ClPSi in P1, under uniaxial strain of -0.8% in the [001] direction by PBEsol+D3 -> calculated Eg^dir 0.862 eV
B4 magnesium selenide by HSE06@PBE -> calculated Eg^dir 3.576 eV [experimental value: MgSe (zinc blende, F-43m): band gap 4.05 eV (300 K)]
Hf2O8SiSn in I-4m2, biaxial ε∥ = +1%, (100) plane by HSE06@PBE -> calculated Eg^dir 4.947 eV
ordered Zn0.75Cd0.25F2 in Pm-3m by HSE06@PBE -> calculated Eg^dir 5.241 eV